First-principles data

Si on Al's site next to interstitial O in alpha-Al2O3 (space group R-3c) (charge +1, atom: Al with 6 O at 1.83 to 2.25 Å, 2.9 Å from the defect) was studied in r²SCAN, where its Bader charge of Al (ground state) equals 2.51 e and its change in the Bader charge of Al (from the perfect crystal) equals 0.00 e.